Computed values

Task: estimate the r²SCAN, from the Fermi surface result for Al$_5$Co$_2$Ta [I4/mmm].
Answer: ⟨ω$_p$⟩ 1.83 eV

Q: What does r²SCAN, against HSE06's band edges give for a Co-for-Si substitution (CoSi) in 6H-silicon carbide [P6$_3$mc]?
A: The E$_C$ − E$_D$ is 1.57 eV, the defect acceptor level above the valence band edge is 1.81 eV and the deepest defect transition level, from the nearer of the VBM and CBM is 1.34 eV.

Task: estimate the r²SCAN result for triazidoheptazine [P6$_3$/m].
Answer: ΔH$_f$ 0.4 eV per atom

Q: What does r²SCAN give for an interstitial H atom (H$_\text{i}$) in n = 3 Ruddlesden–Popper Ti$_3$Sr$_4$O$_{10}$ (remark: may include the filling of a band)?
A: The H–host binding energy for a single guest atom is -0.93 eV.